Simulation summary

With DFT-LDA, we obtain for the (0001) face of rhombohedral MgNi4S6 (space group R-3) (10.7 Å thick) (remark: doubtful: it includes the strain energy of another functional's geometry) a surface formation energy of 1.17 J/m^2.
With r²SCAN, we obtain for the (100) face of tetragonal OSeZr (space group P4/nmm) (3.6 Å thick) a surface formation energy of 0.40 J/m^2.
With MACE-MPA-0 (machine-learned potential), we obtain for the (010) face of orthorhombic Ag2W3 (space group Fmmm) (4.4 Å thick) a surface formation energy of 1.82 J/m^2.
Calculations on the (111) surface of Mo (space group Im-3m) (12.8 Å film) with GGA-PBEsol (remark: doubtful: it includes the strain energy of another functional's geometry) yield a surface formation energy of 3.39 J/m^2. As measured, Mo (bcc, Im-3m) has a mean surface energy of 2.2 J/m².
With PET-OMat-S (machine-learned potential), we obtain for the (111) face of cubic NiW3 (space group Pm-3m) (11.2 Å thick) a surface formation energy of 2.72 J/m^2.
With PET-MAD-S 1.6 (machine-learned potential), we obtain for the (100) surface of NbMoSi4 (space group Cmmm) (4.6 Å film) a surface formation energy of 2.03 J/m^2.
With PBE+D3(BJ), we obtain for the (100) face of rutile O2Sn (4.8 Å thick) a surface formation energy of 1.37 J/m^2.
Calculations on the (010) face of orthorhombic O4SiTi (space group Cmmm) (6.4 Å thick) with MACE-MPA-0+D3(BJ) (machine-learned potential) yield a surface formation energy of 0.99 J/m^2.
With PBEsol+D3(BJ), we obtain for the (11-20) surface of CuGaOS (space group P3m1) (3.5 Å film) (remark: doubtful: it includes the strain energy of another functional's geometry) a surface formation energy of 0.63 J/m^2.
Calculations on the (101) face of tetragonal SiZr2 (space group I4/mcm) (10.3 Å thick) with SevenNet-l3i5 (machine-learned potential) yield a surface formation energy of 1.72 J/m^2.
Calculations on the (100) face of orthorhombic CGe2Si (space group Pmn2_1) (9.3 Å thick) with optB86b-vdW (remark: doubtful: it includes the strain energy of another functional's geometry) yield a surface formation energy of 1.51 J/m^2.
Calculations on the (100) face of tetragonal GaTe2Tl (space group I4/mcm) (8.4 Å thick) with r²SCAN yield a surface formation energy of 0.18 J/m^2.
With DFT-LDA, we obtain for the (11-20) face of rhombohedral Ge4SeSnTe4 (space group R3m) (8.4 Å thick) (remark: doubtful: it includes the strain energy of another functional's geometry) a surface formation energy of 0.48 J/m^2.
Calculations on the (110) face of L10 FePt (7.6 Å thick) with GGA-PBEsol yield a surface formation energy of 2.57 J/m^2.
Calculations on the (001) face of orthorhombic NbSi6Ta2 (space group C222) (13.2 Å thick) with GGA-PBEsol (remark: doubtful: it includes the strain energy of another functional's geometry) yield a surface formation energy of 2.66 J/m^2.
Calculations on the (110) face of rutile O2Ti (space group P4_2/mnm) (6.4 Å thick) with rVV10 (remark: doubtful: it includes the strain energy of another functional's geometry) yield a surface formation energy of 0.61 J/m^2. When O2Ti (rutile, P42/mnm) is measured, the mean surface energy is 2.2 J/m² (surface enthalpy).